Calculated properties

We ran revPBE+D3(BJ) on Ge incorporated on the Ga sublattice (next to 1 In and 3 Te) in InGaSeTe [#156] (1 in 8) (remark: doubtful: the moment doesn't fit the electron count, so bands are partly filled on this k-mesh) and found that its calculated energy separation between the highest filled and lowest empty states is 0.000 eV. When Sn incorporated on the Sb sublattice (site 2 of 4) in In5AlSb6 [#25] (1 in 12) is calculated with GGA-PBE, the calculated energy separation between the highest filled and lowest empty states is 0.000 eV. When a neutral Sb vacancy (site 1 of 6) in InGa4AlSb6 [P3m1] (36-atom cell) is calculated with GGA-PBE, the calculated energy separation between the highest filled and lowest empty states is 0.000 eV. We ran GFN1-xTB (tight binding) on P incorporated on the Ge sublattice (site 3 of 3) in SnSi5Ge6 [#157] (1 in 18) and found that its calculated energy separation between the highest filled and lowest empty states is 0.000 eV. We ran HSE06 on a neutral As vacancy (site 3 of 6) in InGaAs2 [P3m1] (48-atom cell) (remark: doubtful: the step to a band edge, which was taken from another method's bands, may not hold here) and found that its calculated energy separation between the highest filled and lowest empty states is 0.000 eV. We ran GFN1-xTB (tight binding) on ordered Ge0.625Si0.375 [#156] and found that its calculated energy separation between the highest filled and lowest empty states is 0.063 eV. We ran GGA-PBE on Sn incorporated on the In sublattice in CuInO2 [#194] (under -3.6% of biaxial strain in the (0001) plane, 25% Sn) and found that its calculated energy separation between the highest filled and lowest empty states is 0.000 eV. We ran GGA-PBEsol on In incorporated on the Sn sublattice in ordered Sn0.25Si0.25Ge0.5 [#115] (1 in 8) and found that its calculated energy separation between the highest filled and lowest empty states is 0.000 eV. We ran GGA-PBEsol on a neutral Ge vacancy (site 7 of 7) in SnSi6Ge7 [#8] (42-atom cell) and found that its calculated energy separation between the highest filled and lowest empty states is 0.000 eV. When TiSn2S2Se4 [#156] is calculated with optB88-vdW, the calculated energy separation between the highest filled and lowest empty states is 0.000 eV. When ordered Ta0.5Nb0.5N [#36] is calculated with GGA-PBE, the calculated energy separation between the highest filled and lowest empty states is 0.000 eV. When Ge incorporated on the P sublattice in Al2NP [#160] (1 in 7) is calculated with PBE+D3(BJ), the calculated energy separation between the highest filled and lowest empty states is 0.000 eV.